{"formula": "VN on GaP(001)", "xc": "r2SCAN with HSE06 band edges", "remark": "this method failed a lab check: a barrier's change between two contacts on one III–V crystal; this method failed a lab check: a barrier's change between two nitrides or other such compounds on Si or Ge", "electron barrier [eV]": 1.35, "hole barrier [eV]": 0.886}
{"formula": "cubic SrHg(110) deposited on cubic NaCl(110), fit 3", "xc": "r2SCAN+rVV10 with HSE06 band edges", "remark": "this method failed a lab check: a barrier's change between two metals on one substrate", "electron barrier [eV]": 0.960, "hole barrier [eV]": 5.73}